Computed values

| Compound | Space group | System | Theory | Remark | Result |
|---|---|---|---|---|---|
| NbAl3 | I4/mmm | H trapped at a vacancy of Nb, H next to 4 Al, including the vacancy's formation, H taken from H2 gas, removed Nb referred to the pure element | PBEsol on rescaled r²SCAN geometries | not checked against measurements | solution energy without ZPE correction 2.65 eV; solution energy including r2SCAN zero-point energy 2.64 eV |
| Rh atom inserted into amorphous Ru50Ta50 | - | initial guess: largest voids, structure relaxed, mean across sites | r2SCAN | not checked against measurements; a learned potential made the glass; other atoms move most in some hops | solution energy at the easiest hop's saddle against bulk Rh 0.84 eV |
| clean wz-ZnO(10-10) surface | - | surface Zn atom (bonded to 2 O, and to N of the adsorbate; 0.2 Å above the adsorbate-free surface's top heavy atom) beside the adsorbed product of the step Hf(NMe2)4 → Hf(NMe2)3* + NMe2*, surface coverage 0.75 nm⁻² | PBEsol ΔSCF on r²SCAN+rVV10 geometries | its lab check passed, but had no case like this; the product may have lower forms | Zn 2p3/2 CLS relative to the substrate component 0.35 eV |
| bare Ru(0001) versus methylated amorphous SiO2 (a model of SiOCH), with 2.8 Si-CH3 and 1.4 OH per nm² | - | initial uptake of bis(ethylcyclopentadienyl)ruthenium after the inhibitor (dimethylamino)trimethylsilane (100 Pa; a layer with a one-molecule gap in each cell wherever it stays, which leaves SiOCH with none), precursor at 10 Pa | transition-state theory on r²SCAN+rVV10 (no better than guessing on published processes) | this method missed its lab check on sticking probabilities; first steps on ideal surfaces, not a film's selectivity; one patch of a glass that a learned potential made; the slab may have a lower form; this approach missed its lab check on selectivity; uptake on Ru(0001) may be too high; uptake on SiOCH may be too high | log10 of the uptake rate ratio of Ru(0001) to SiOCH at 250 °C 18.6; log10 of the uptake rate ratio of Ru(0001) to SiOCH at 350 °C 15.6 |